formula & symmetry & method & result \\
\hline
GaPO2S2 & C2 & DFT (r2SCAN) & electrons per atom (filled shells, Ga 4s) 0.8; band centre from the valence band top (filled shells, Ga 4s) -7.69 eV; electrons per atom (filled shells, Ga 4p) 1.0; band centre from the valence band top (filled shells, Ga 4p) -4.69 eV; electrons per atom (filled shells, P 3p) 1.4; band centre from the valence band top (filled shells, P 3p) -5.79 eV \\
Ca$_{2}$AgAu$_{3}$Sn$_{4}$ & #115 & DFT (r2SCAN) & electrons per atom (filled shells, Ag 4d) 9.8; band centre from the Fermi level (filled shells, Ag 4d) -5.15 eV; electrons per atom (filled shells, Au 5d) 9.7; band centre from the Fermi level (filled shells, Au 5d) -5.07 eV; electrons per atom (filled shells, Sn 5s) 1.6; band centre from the Fermi level (filled shells, Sn 5s) -7.46 eV \\
AlAs$_{3}$S$_{5}$Cl$_{4}$ & #11 & r²SCAN+rVV10 & electrons per atom (filled shells, Al 3p) 1.5; electrons per atom (filled shells, As 4s) 1.8; band centre from the valence band top (filled shells, As 4s) -9.80 eV; electrons per atom (filled shells, As 4p) 2.7; electrons per atom (filled shells, S 3p) 4.3; electrons per atom (filled shells, Cl 3p) 5.5 \\
Fr$_{2}$KAmF$_{6}$ & #225 & DFT (r2SCAN) & electrons per atom (filled shells, K 3p) 6.0; band centre from the valence band top (filled shells, K 3p) -12.91 eV; electrons per atom (filled shells, Am 6d) 1.0; band centre from the valence band top (filled shells, Am 6d) -5.54 eV; electrons per atom (filled shells, Am 5f) 6.2; band centre from the valence band top (filled shells, Am 5f) -0.51 eV \\
YRuPd2B & P4/mmm & DFT (r2SCAN) & electrons per atom (filled shells, Y 4d) 1.8; band centre from the Fermi level (filled shells, Y 4d) -2.94 eV; electrons per atom (filled shells, Ru 4d) 7.5; band centre from the Fermi level (filled shells, Ru 4d) -2.13 eV; electrons per atom (filled shells, Pd 4d) 9.2; band centre from the Fermi level (filled shells, Pd 4d) -3.80 eV \\
monoclinic Li$_{2}$Fe(SO$_{4}$)$_{2}$ & - & r²SCAN+U & electrons per atom (filled shells, Fe 3d) 6.2; band centre from the valence band top (filled shells, Fe 3d) -3.27 eV; electrons per atom (filled shells, S 3p) 1.2; band centre from the valence band top (filled shells, S 3p) -7.84 eV; electrons per atom (filled shells, O 2p) 5.0; band centre from the valence band top (filled shells, O 2p) -4.56 eV \\
OsCl$_{4}$F$_{2}$ & #2 & r²SCAN+rVV10 & electrons per atom (filled shells, Os 5d) 5.4; band centre from the Fermi level (filled shells, Os 5d) -4.58 eV; electrons per atom (filled shells, Cl 3p) 5.2; band centre from the Fermi level (filled shells, Cl 3p) -2.46 eV; electrons per atom (filled shells, F 2p) 5.4; band centre from the Fermi level (filled shells, F 2p) -4.29 eV \\
HfFePtAl & #216 & DFT (r2SCAN) & electrons per atom (filled shells, Hf 5d) 3.1; band centre from the Fermi level (filled shells, Hf 5d) -3.12 eV; electrons per atom (filled shells, Fe 3d) 7.0; band centre from the Fermi level (filled shells, Fe 3d) -1.48 eV; electrons per atom (filled shells, Pt 5d) 8.8; band centre from the Fermi level (filled shells, Pt 5d) -4.55 eV \\
Mn$_{2}$ZrWO$_{8}$ & #65 & r²SCAN+U & electrons per atom (filled shells, O 2p) 4.9; band centre from the valence band top (filled shells, O 2p) -3.35 eV \\
Gd$_{2}$Zn$_{2}$SbAsO$_{2}$ & #99 & DFT (r2SCAN) & electrons per atom (filled shells, As 4p) 4.4; band centre from the valence band top (filled shells, As 4p) -3.12 eV; electrons per atom (filled shells, O 2p) 4.8; band centre from the valence band top (filled shells, O 2p) -4.71 eV \\
Mg8IrGe2 & C2/m & DFT (r2SCAN) & electrons per atom (filled shells, Ir 5d) 8.8; band centre from the Fermi level (filled shells, Ir 5d) -2.39 eV; electrons per atom (filled shells, Ge 4s) 1.8; band centre from the Fermi level (filled shells, Ge 4s) -8.67 eV; electrons per atom (filled shells, Ge 4p) 4.5; band centre from the Fermi level (filled shells, Ge 4p) -2.77 eV \\
Mg3In4Ga & I4/mmm & DFT (r2SCAN) & electrons per atom (filled shells, Ga 4p) 2.1; band centre from the Fermi level (filled shells, Ga 4p) -3.51 eV \\